With scalar-relativistic r²SCAN, we obtain for the Ne–K pair (neutral atoms, isolated) (Ne → K (at rest), vs. E_lab, classical scattering on the repulsive part of V(r), lowest state found) (remark: not checked against measurements) a S_n at 152 eV of 178 eV Å², a S_n at 455 eV of 281 eV Å², a S_n at 1516 eV of 437 eV Å² and a S_n at 4548 eV of 525 eV Å².